{"compound": "Si₂H₆* dissociation to SiH₃SiH₂* + H* on Cl/Mo(321) with 7.2 Cl atoms/nm²", "system": "periodic surface cell of 1.11 square nanometres", "method": "harmonic transition-state theory on RPBE//rev-vdW-DF2", "remark": "the layer rearranges into a higher form than its reference, and a lower one may exist", "log10 of the reactive sticking coefficient at 300 °C, neglecting site blocking by the layer": -11.4}